Task: estimate the transition-state theory on r2SCAN+rVV10 result for the reaction O-H* + Hf(NMe2)4 → O-Hf(NMe2)3* + HNMe2 (Hf(NMe2)4 = tetrakis(dimethylamido)hafnium) at a full inhibitor layer of bis(dimethylamino)dimethylsilane (bound by SiMe2(NMe2)2 + H* → SiC4H12N* + C2H7N; 3.1 per nm²), less one molecule per cell, on amorphous Ta2O5 surface with an OH density of 4.7 nm⁻² (1.27 nm² cell, gas at 10 Pa) (remark: not checked against measurements; from a constrained structure, not a true saddle; one patch of a glass that a learned potential made; the slab has a lower form; with estimated vibrations).
Answer: base-10 logarithm of the per-site net rate in s⁻¹ at 150 °C, assuming no competing reactions -0.9, base-10 logarithm of the per-site net rate in s⁻¹ at 250 °C, assuming no competing reactions -2.0 and base-10 logarithm of the per-site net rate in s⁻¹ at 350 °C, assuming no competing reactions -2.8

Task: estimate the RPBE result for Ru on Rh's site next to a vacancy of Rh in Rh (space group Fm-3m) (in the lowest form on its migration path) (remark: a rival form or path lies close; the same calculation in PBEsol missed its lab check).
Answer: diagonal component of the isotropic elastic dipole tensor, P_11 = P_22 = P_33 (positive for lattice expansion) -7.8 eV

Q: What does PBE0-D3(BJ) give for the gas-phase reaction Ca(iPr-amd)2 → Ca(iPr-amd) + iPr-amd (iPr-amd: N,N'-diisopropylacetamidinato) (remark: not checked against measurements)?
A: The bond-breaking enthalpy at 298 K is 413.5 kJ mol⁻¹ and the entropy of reaction at 298 K and 1 bar is 202 J/(mol K).

Q: What does BEEF-vdW on rescaled rev-vdW-DF2 geometries give for Br in place of one Si atom in the top plane of the Si-terminated CoSi2(111) surface (Br relaxes off the site) (remark: the same calculation in rev-vdW-DF2 missed its lab check on pure metals; the thin clean slab is slightly more stable with its upper planes slid)?
A: The E_sub (Br from HBr(g) − ½H2(g), Si to Si(s)) is -0.18 eV and the seg. energy (ref. like site at depth 6.1 Å, negative favors this site) is -3.60 eV.